{"formula": "Pt(CH3)2(CO)2 + CH3OH → Pt(CH3O)(CH3)(CO)2 + CH4 protolysis transition state in the gas phase", "case": "singlet-state reaction", "xc": "ωB97X-D3(BJ)", "Pt-C distance (breaking bond) [Å]": 2.43, "Pt-C Mayer bond order (breaking bond)": 0.40, "H-O distance (breaking bond) [Å]": 1.27, "H-O Mayer bond order (breaking bond)": 0.38, "r_Pt–O (forming bond) [Å]": 2.28, "Mayer bond order of the incipient Pt···O bond": 0.26}
{"formula": "diffusion of the pair of substitutional Cl and a vacancy on Al sites along the Σ3 (112)[1-10] symmetric tilt grain boundary in L12 Al3Sc", "xc": "PBEsol", "remark": "not checked against measurements", "migration barrier along [1-10] [eV]": 1.62, "migration barrier along [11-1] [eV]": 1.71, "excess migration barrier over bulk for the easiest direction [eV]": 0.11, "migration barrier in the easiest direction minus the bulk's, plus the segregation energy [eV]": -1.41}